DFT results

Crystal & Symmetry & Method & Remark & Energy of mixing from Cs3TlF4 and K3TlF4 in the R3m structure [meV/atom] \\
\hline
Cs$_{2}$KTlF$_{4}$ & Cm, monoclinic & HSE06 & doubtful: it includes the strain energy of another functional's geometry & 23.14 \\